Simulation summary

Compound	Theory	Breaking Ti-C bond distance at the TS [angstrom]	Length of the forming C-H bond in the transition state [angstrom]	Modulus of the imaginary harmonic frequency of the transition structure on a rigid slab [1/cm]	q$_{ads}$(TS), net Bader charge [e]	ZPE(TS) − ZPE(reactant state) [eV]
elementary step H* + Ti(CH$_3$CH(CH$_2$)CH$_3$)F$_3$* → CH$_3$CH(CH$_3$)CH$_3$* + TiF$_3$* on Al$_3$Ti(110) (Al termination)	rev-vdW-DF2	2.25	1.57	704	-1.80	-0.02